- AgCu2Al (P-6m2, #187): PET-OMat-S (machine-learned potential) C44 37.08 GPa, ν (Hill average) 0.340, longitudinal acoustic velocity (polycrystalline average) 4.586 km/s, v_t (polycrystal) 2.257 km/s, θ_D from the mean sound velocity 311.3 K
- Cs2PbZnBr6 (P4/mmm, #123): PET-OMat-S (machine-learned potential) C44 4.87 GPa, ν (Hill average) 0.317, longitudinal acoustic velocity (polycrystalline average) 2.592 km/s, v_t (polycrystal) 1.343 km/s, θ_D from the mean sound velocity 133.4 K
- Pb3GeSn2 (P3m1, #156): PET-MAD-S 1.6 (machine-learned potential) C44 14.02 GPa, ν (Hill average) 0.324, longitudinal acoustic velocity (polycrystalline average) 2.899 km/s, v_t (polycrystal) 1.481 km/s, θ_D from the mean sound velocity 149.0 K
- LaYAl2O6 (P4/mmm, #123): MACE-MPA-0 (machine-learned potential) C44 136.0 GPa